With GGA-PBEsol, we obtain for LiPd2In in Fm-3m (on the lattice of ZrPd2In) a near-Fermi-level density of states (DOS, window half-width ≈ 0.2 eV) of 0.461 states/eV per atom, a ⟨vF⟩ of 7.041 10⁵ m/s, a c11 of 50.25 GPa, a c12 of 56.73 GPa and a c44 of 37.57 GPa.

Calculations on Heusler PrAg2In with r²SCAN (remark: not the ground state; doubtful: the run may have ended in a false, metastable or unconverged electronic or spin state) yield a near-Fermi-level density of states (DOS, window half-width ≈ 0.2 eV) of 2.726 states/eV per atom, a ⟨vF⟩ of 1.014 10⁵ m/s, a spin polarization near the Fermi level of 83.99 % and a largest local magnetic moment (spin contribution) of 1.997 μB.

Calculations on FeMo in P4/nmm with HSE (remark: not the ground state) yield a near-Fermi-level density of states (DOS, window half-width ≈ 0.2 eV) of 0.464 states/eV per atom, a spin polarization near the Fermi level of -22.13 % and a largest local magnetic moment (spin contribution) of 3.049 μB.

Calculations on sulfur (S) in P42/mnm with HSE06+D3(BJ) yield a near-Fermi-level density of states (DOS, window half-width ≈ 0.2 eV) of 0.289 states/eV per atom and a ⟨vF⟩ of 9.694 10⁵ m/s.

With GGA-PBEsol, we obtain for NbAu2 in P6/mmm (-3% biaxial strain in the (11-20) plane) a near-Fermi-level density of states (DOS, window half-width ≈ 0.2 eV) of 0.308 states/eV per atom, a strain energy per atom of 41.43 meV/atom and an average in-plane stress (tensile positive) of -14.24 GPa.

With BLYP, we obtain for Ir3Si in I4/mcm (-3% biaxial strain in the (110) plane) (remark: doubtful: the average over energy may be far from the value at the Fermi level itself, and can even change the other way) a near-Fermi-level density of states (DOS, window half-width ≈ 0.2 eV) of 0.634 states/eV per atom.

With WC, we obtain for Hf6CN2 in P-31m (-1.5% biaxial strain in the (10-10) plane) a near-Fermi-level density of states (DOS, window half-width ≈ 0.2 eV) of 0.855 states/eV per atom.

Calculations on CoCu3In4 in P4/mmm with r²SCAN yield a near-Fermi-level density of states (DOS, window half-width ≈ 0.2 eV) of 0.246 states/eV per atom, a spin polarization near the Fermi level of -0.19 % and a largest local magnetic moment (spin contribution) of 1.150 μB.

With r2SCAN+rVV10, we obtain for Pd2Se3 in R-3m a near-Fermi-level density of states (DOS, window half-width ≈ 0.2 eV) of 0.312 states/eV per atom.

Calculations on MgLa3Ru in Pm-3m (-0.5% biaxial strain in the (001) plane) with MS1 yield a near-Fermi-level density of states (DOS, window half-width ≈ 0.2 eV) of 0.910 states/eV per atom, a strain energy per atom of 0.237 meV/atom and an average in-plane stress (tensile positive) of -0.448 GPa.

With revTPSS, we obtain for Ga4N2PAs in P3m1 a near-Fermi-level density of states (DOS, window half-width ≈ 0.2 eV) of 0.080 states/eV per atom.

With SCAN, we obtain for In2Ga2NAs3 in P3m1 a near-Fermi-level density of states (DOS, window half-width ≈ 0.2 eV) of 0.127 states/eV per atom.

Calculations on bismuth monotelluride (BiTe) in Fm-3m with OFR2 yield a near-Fermi-level density of states (DOS, window half-width ≈ 0.2 eV) of 0.789 states/eV per atom and a ⟨vF⟩ of 11.84 10⁵ m/s.

Calculations on W2NbS5Te in P3m1 with r2SCAN+D3(BJ) yield a near-Fermi-level density of states (DOS, window half-width ≈ 0.2 eV) of 0.309 states/eV per atom, a Hill shear modulus of 37.05 GPa, a VRH Young's modulus of 91.42 GPa, a c11 of 213.2 GPa, a c12 of 54.03 GPa and a c13 of 12.14 GPa.

With r2SCAN+rVV10, we obtain for Li3Ag2Cu in Amm2 a near-Fermi-level density of states (DOS, window half-width ≈ 0.2 eV) of 0.295 states/eV per atom.

Calculations on WSb2 in I4/mcm with DFT-LDA yield a near-Fermi-level density of states (DOS, window half-width ≈ 0.2 eV) of 0.693 states/eV per atom.